Q: What does r2SCAN give for Ga2SnTe4 [C2/m, No. 12] (using the Ga2GeTe4 cell parameters) (remark: doubtful: this method may have relaxed the cell to another structure than the given one)?
A: The electronic density of states near the Fermi level (within about 0.2 eV) is 0.319 states/eV per atom.

Task: estimate the HSE06+D3(BJ) result for SnSe2 (tin(IV) selenide) [P63/mmc, No. 194] (remark: doubtful: it includes the strain energy of another functional's geometry).
Answer: ΔEf -0.16 eV atom⁻¹
In experiments on SnSe2 (P-3m1), the formation enthalpy is -124.7 kJ/mol, or -0.4308 eV/atom (298 K).

Q: What does r2SCAN+rVV10 give for ordered MgSn0.5Ge0.5P2 [I-4, No. 82] (remark: doubtful)?
A: The conduction-band effective mass is 0.40 m_e.

Task: estimate the GAM result for In5SnSb3Te [P1, No. 1] (remark: without LO-TO splitting).
Answer: highest phonon wavenumber at q = 0 (without LO–TO splitting) 164 cm⁻¹

Q: What does optB86b-vdW give for Zr2TiAu [P4/mmm, No. 123] (+1.6% isotropic strain within the (100) plane)?
A: The cell volume per atom is 20.0 A^3/atom.

Task: estimate the r2SCAN+rVV10 result for Ca3Ta2O8 [R-3m].
Answer: ΔEf -3.22 eV atom⁻¹

Q: What does PET-OMAD-S (machine-learned potential) give for ZnInAsS [R3m, No. 160]?
A: The G_VRH is 26.25 GPa, the modulus of elasticity (Hill average) is 68.57 GPa, the stiffness matrix element C11 is 98.70 GPa, the stiffness matrix element C12 is 39.83 GPa, the stiffness matrix element C13 is 35.07 GPa and the stiffness matrix element C33 is 114.4 GPa.

Q: What does HSE06 give for Mg3ZnO4 [Pmm2] (+1.5% biaxial strain in the (001) plane)?
A: The calculated energy band gap is 3.56 eV.

Q: What does Stillinger-Weber (force field) give for ordered Cd0.2Hg0.4Zn0.4S [Imm2, No. 44]?
A: The wavenumber of the lowest-lying optical phonon at the Brillouin zone centre (negative if imaginary) is 44.43 cm⁻¹.

Q: What does PBEsol give for CdSiAsP [I212121, No. 24] (remark: doubtful)?
A: The static dielectric constant is 14.6.

Q: What does PBEsol give for Ag5Cu3 [P4/mmm, No. 123] (uniaxial strain ∥ [110]: +0.75%) (remark: without LO-TO splitting)?
A: The highest phonon wavenumber at q = 0 (without LO–TO splitting) is 229 cm⁻¹.

Q: What does rMS-RPBEl give for NbGaF6 [P312, No. 149] (+1.6% isotropic strain within the (0001) plane)?
A: The E_strained − E_unstrained is -0.332 meV/atom and the average in-plane stress (σxx + σyy)/2 (tensile > 0) is 0.143 GPa.

Task: estimate the PBEsol result for ordered Mg0.5Zn0.5Se0.5Te0.5 [Cc, No. 9].
Answer: cell volume per atom 27.2 A^3/atom

Task: estimate the r2SCAN result for Ti2CuPdAl2 [C2/m, No. 12] (using the Zr2CuPdAl2 cell parameters).
Answer: electronic density of states near the Fermi level (within about 0.2 eV) 0.606 states/eV per atom, spin polarisation of the electronic states near the Fermi level 8.92 % and largest on-site spin moment 1.230 Bohr magnetons

Task: estimate the r2SCAN result for BeCa2O3 [Imm2].
Answer: cell volume per atom 11.5 A^3/atom

Q: What does LDA give for MgCdPbSiPAs3 [P1, No. 1]?
A: The calculated energy band gap is 0.16 eV.

Q: What does MS1 give for ordered CaSn0.5Ge0.5S2 [P2/m, No. 10]?
A: The cell volume per atom is 23.5 A^3/atom.

Q: What does PBEsol give for LaIr [P63/mmc, No. 194]?
A: The lattice parameter a is 4.435 Å, the lattice parameter c is 5.698 Å, the mass density is 11.33 g/cm³ and the mean NN distance is 2.890 Å.

Task: estimate the r2SCAN result for Nb2PdSi2 [Immm, No. 71] (uniaxial strain ∥ [100]: +0.75%).
Answer: first-shell Nb bond distance (max.) 3.322 Å and average lateral strain -0.238 %

Q: What does HSE06 give for BaGa3Al [I4mm, No. 107]?
A: The electronic density of states near the Fermi level (within about 0.2 eV) is 0.228 states/eV per atom.

Q: What does r2SCAN give for HP-bismuth(III) oxide (-0.8% isotropic strain within the (10-10) plane)?
A: The E_strained − E_unstrained is 0.641 meV/atom and the average in-plane stress (σxx + σyy)/2 (tensile > 0) is -0.823 GPa.

Task: estimate the r2SCAN+D3(BJ) result for Y2ScAu3O6 [C2/m, No. 12] (remark: doubtful).
Answer: conduction-band effective mass 0.43 m_e

Q: What does SevenNet-l3i5 (machine-learned potential) give for Cs2K2OI2 [I4/mmm, No. 139]?
A: The G_VRH is 3.18 GPa, the modulus of elasticity (Hill average) is 8.69 GPa, the stiffness matrix element C11 is 22.91 GPa, the stiffness matrix element C12 is 12.05 GPa, the stiffness matrix element C13 is 4.23 GPa and the stiffness matrix element C33 is 15.27 GPa.

Q: What does r2SCAN give for GaAlSe3 [Cc, No. 9] (using the GaAlS3 cell parameters)?
A: The static dielectric constant is 9.9.

Q: What does r2SCAN+SOC give for CaMg2Pt3 [P4/mmm, No. 123]?
A: The electronic density of states near the Fermi level (within about 0.2 eV) is 0.261 states/eV per atom.

Task: estimate the r2SCAN+D3(BJ) result for CdZnSSe [P3m1].
Answer: wavenumber of the lowest-lying optical phonon at the Brillouin zone centre (negative if imaginary) 25.14 cm⁻¹, orientationally averaged electronic relative permittivity εr,∞ 5.857 and directionally averaged long-wavelength refractive index 2.420

Q: What does LDA give for skippenite (Bi2Se2Te) [R-3m] (+3.6% shear strain between [1-100] and [11-20])?
A: The wavenumber of the lowest-lying optical phonon at the Brillouin zone centre (negative if imaginary) is 46.56 cm⁻¹.

Q: What does PBEsol give for Ta5Mo2 [I4/mmm, No. 139]?
A: The cell volume per atom is 16.9 A^3/atom.

Q: What does r2SCAN give for Ag3AlGa2O6 [C2/m, No. 12]?
A: The ΔEf is -1.67 eV atom⁻¹.

Q: What does PET-OMat-S (machine-learned potential) give for LiMgHgP [F-43m, No. 216] (remark: without LO-TO splitting)?
A: The highest phonon wavenumber at q = 0 (without LO–TO splitting) is 237 cm⁻¹.

Task: estimate the HSE06 result for Hf6O [P-31m, No. 162] (using the Ti6O cell parameters) (remark: without LO-TO splitting).
Answer: highest phonon wavenumber at q = 0 (without LO–TO splitting) 630 cm⁻¹

Q: What does HSE06 give for ordered Hf0.5Zr0.5SnS4 [I-4m2, No. 119]?
A: The cell volume per atom is 23.5 A^3/atom.